First-principles data

| Crystal | Symmetry | Case | Functional | Remark | Result |
|---|---|---|---|---|---|
| alpha-quartz germanium oxide | - | aluminum dopant on a germanium site neighboring a phosphorus dopant on a germanium site (Al_Ge–P_Ge), lowest-energy configuration for each charge state | r2SCAN meta-GGA | not checked against measurements | V_rel (q = +1, EF = VBM) -6.1 Å3; ΔV_rel (q = +1, EF = EC) 0.6 Å3 |
| 4H-carborundum | - | fluorine dopant on a carbon site neighboring a silicon-on-carbon antisite defect (F_C–Si_C), lowest-energy configuration for each charge state | HSE06 hybrid DFT | not checked against measurements | V_rel (q = +1, EF = VBM) 18.3 Å3; ΔV_rel (q = +1, EF = EC) 18.6 Å3; rate of change of the formation energy with equibiaxial tensile strain in (001), charge +1, Fermi level at the top of the valence band -442 meV/%; minimum ∂E_form/∂ε over orientations, uniaxial tension along [100] with lateral relaxation, charge state +1, Fermi level at Ev -277 meV/%; formation energy change per unit tensile strain under [100] uniaxial stress, highest value over orientations, q = +1, EF at the valence band maximum -3 meV/% |
| monoclinic zirconium oxide | - | carbon dopant on an oxygen site neighboring a niobium dopant on a zirconium site (C_O–Nb_Zr), lowest-energy configuration for each charge state | DD-r2SCAN | not checked against measurements | V_rel (q = -2, EF = VBM) 7.7 Å3; ΔV_rel (q = -2, EF = EC) 7.1 Å3 |
| alpha-aluminium oxide | - | yttrium dopant on an aluminum site neighboring a vacant oxygen site (Y_Al–Va_O), lowest-energy configuration for each charge state | r2SCAN meta-GGA | not checked against measurements | V_rel (q = +1, EF = VBM) 9.6 Å3; ΔV_rel (q = +1, EF = EC) 17.6 Å3 |
| rhombohedral perovskite lanthanum aluminum oxide | - | arsenic interstitial (As_i), in the lowest-lying minimum on its diffusion path | r2SCAN meta-GGA | rough, as the host's stress is far from linear; not checked against measurements | V_rel (q = +3, EF = VBM) 26.1 Å3; ΔV_rel (q = +3, EF = EC) 23.3 Å3 |
| wurtzite gallium mononitride | - | lithium dopant on a gallium site neighboring a manganese dopant on a gallium site (Li_Ga–Mn_Ga), lowest-energy configuration for each charge state | HSE06 hybrid DFT | not checked against measurements | V_rel (q = -1, EF = VBM) 0.5 Å3; ΔV_rel (q = -1, EF = EC) -5.6 Å3; rate of change of the formation energy with equibiaxial tensile strain in (001), charge -1, Fermi level at the top of the valence band -39 meV/%; minimum ∂E_form/∂ε over orientations, uniaxial tension along [100] with lateral relaxation, charge state -1, Fermi level at Ev -41 meV/%; formation energy change per unit tensile strain under [100] uniaxial stress, highest value over orientations, q = -1, EF at the valence band maximum 1 meV/% |
| cuprite (dicopper oxide) | - | nitrogen interstitial (N_i), in the lowest-lying minimum on its diffusion path | DD-r2SCAN | a rival form or path lies close; not checked against measurements | V_rel (q = +1, EF = VBM) 2.5 Å3; ΔV_rel (q = +1, EF = EC) 5.8 Å3 |
| diamond cubic elemental silicon | #227 | substitutional nitrogen impurity neighboring a substitutional platinum impurity (N_Si–Pt_Si), lowest-energy configuration for each charge state | r2SCAN meta-GGA | - | V_rel (q = +1, EF = VBM) -27.0 Å3; ΔV_rel (q = +1, EF = EC) -29.8 Å3; rate of change of the formation energy with equibiaxial tensile strain in (001), charge +1, Fermi level at the top of the valence band 206 meV/%; minimum ∂E_form/∂ε over orientations, uniaxial tension along [110] with lateral relaxation, charge state +1, Fermi level at Ev 18 meV/%; formation energy change per unit tensile strain under [110] uniaxial stress, highest value over orientations, q = +1, EF at the valence band maximum 175 meV/% |
| β-trisilicon tetranitride | - | silicon-on-nitrogen antisite defect neighboring a silicon-on-nitrogen antisite defect (Si_N–Si_N), lowest-energy configuration for each charge state | DD-r2SCAN | not checked against measurements | relaxation volume of the defect with charge 0 31.9 Å3; biaxial strain coefficient of the formation energy, (001) plane, tensile strain positive, charge state q = 0 -1227 meV/%; strain derivative of the defect formation energy under uniaxial tension along [100], charge state 0 -353 meV/% |
| quartz (silicon(IV) oxide) | #154 | nitrogen dopant on an oxygen site neighboring a sulfur dopant on an oxygen site (N_O–S_O), lowest-energy configuration for each charge state | HSE06 hybrid DFT | not checked against measurements | relaxation volume of the defect with charge 0 20.0 Å3 |
| sinoite (disilicon dinitride oxide) | - | nitrogen-on-oxygen antisite defect neighboring the hydrogen interstitial (N_O–H_i), lowest-energy configuration for each charge state | DD-r2SCAN | not checked against measurements | V_rel (q = +1, EF = VBM) -0.7 Å3; ΔV_rel (q = +1, EF = EC) 9.4 Å3 |
| zinc-blende ZnS | #216 | silver dopant on a zinc site neighboring a sodium dopant on a zinc site (Ag_Zn–Na_Zn), lowest-energy configuration for each charge state | HSE06 hybrid DFT | not checked against measurements | V_rel (q = -1, EF = VBM) 18.6 Å3; ΔV_rel (q = -1, EF = EC) 8.5 Å3; minimum dE_f/dε over defect orientations for biaxial tensile strain in the (001) plane, q = -1, EF at the VBM -87 meV/%; largest (most positive) strain derivative of the formation energy among defect orientations, (001) biaxial tension, charge state -1, Fermi level at the valence band maximum -41 meV/%; minimum ∂E_form/∂ε over orientations, uniaxial tension along [110] with lateral relaxation, charge state -1, Fermi level at Ev -52 meV/%; formation energy change per unit tensile strain under [110] uniaxial stress, highest value over orientations, q = -1, EF at the valence band maximum 4 meV/% |